Ge5Si3 (P3m1), at 6 GPa; HSE06; theoretical E_g^dir: 1.152 eV
InAl2As3 (P3m1), +2.4% uniaxial strain along [0001], other dimensions held; PBEsol; theoretical energy gap: 0.55 eV